Calculated properties

1. As1 Cd2 P1 (No. 14), temperature: 300: r²SCAN+rVV10 κ_ph ∥ c (300 K, BTE, r2SCAN) 1.55 W/(m K)
2. Mg3 N7 Zr4 (No. 139): r²SCAN+rVV10 G-modulus 164 GPa, elastic modulus (E) 396 GPa
3. La1 Pb4 Se6 Tl1 (No. 141), temperature: 600, bands: hse06, carriers: holes, doping: 19: strained cells' stresses (r²SCAN+rVV10) longitudinal elastic constant supplied to AMSET 78 GPa
4. O1 Si1 Zr1 (No. 129): GGA-PBEsol volume 13.0 Å3/atom
5. Cd1 N1 Sc3 (No. 221), (1 0 0) facet: r²SCAN E_surf 1.50 J/m^2
6. KHg2AlTe4 (I222): HSE calculated bandgap energy 1.80 eV
7. Li1 Lu1 Mg18 S4 Se16 (No. 83): r²SCAN+rVV10 formation energy -1.55 eV atom⁻¹
8. Zn4GeTe5 (P3m1): r²SCAN+rVV10 magnetization M 0.00 μB per atom
9. As1 In1 Si1 (No. 44), (0 1 0) facet: r²SCAN+rVV10 E_surf 0.68 J/m^2
10. Cu2 Na4 O8 Sn1 Ti1 (No. 2): r²SCAN+U (remark: the magnetic order is undecided) maximum on-site magnetic moment 0.69 μ_B, magnetization 0.13 T, E(lowest non-FM order) − E(FM) 0.0 meV per magnetic atom
11. ZrTeSe2 (P21/m): r²SCAN+rVV10 G-modulus 17 GPa, elastic modulus (E) 40 GPa
12. CuAlS2 (P-4m2), temperature: 300, mass of: Cu, mass: 27.0: Boltzmann equation in PET-MAD, on a structure that the potential relaxed and DFT didn't, with Cu's mass set to 27 κ_C/(κ_P + κ_C) at T = 300 K (MLIP-based phonon BTE, mass substitution on one element) 0.86 %, relative contribution of four-phonon processes to the scattering of heat-carrying modes at 300 K, from the Boltzmann transport equation with a machine-learned potential and one element's atomic mass modified 15.1 %, mean free path Λ_50 at which the normalized cumulative κ_lat reaches 0.5 (BTE with an ML potential, one element's mass modified, T = 300 K) 148.5 nm, lattice thermal conductivity along the a axis at 300 K from the Boltzmann transport equation using a machine learning interatomic potential, with the mass of one element altered 13.95 W/(m K), lattice thermal conductivity along the b axis at 300 K from the Boltzmann transport equation using a machine-learning potential with the atomic mass of one element changed 13.95 W/(m K), c-axis lattice thermal conductivity κ_l at T = 300 K from Boltzmann transport with a machine-learning force field (MLFF) and a modified mass for one atomic species 9.90 W/(m K)
13. Pb3Cu2O4 (P4/mnc): r²SCAN+U volume 19.1 Å3/atom
14. B9 Os1 Re3 Ru2 (No. 189): r²SCAN volume 9.5 Å3/atom
15. NO2F (Aea2): r²SCAN+rVV10 formation energy -0.51 eV atom⁻¹
16. O4 Pt1 V1 (No. 12), temperature: 300: HSE 4-phonon scattering normalised by total scattering for heat-transporting modes at 300 K (phonon Boltzmann equation, HSE06 hybrid DFT) 3.3 %, mean free path above which phonons carry half of the heat at 300 K (Boltzmann transport, HSE06) 151.6 nm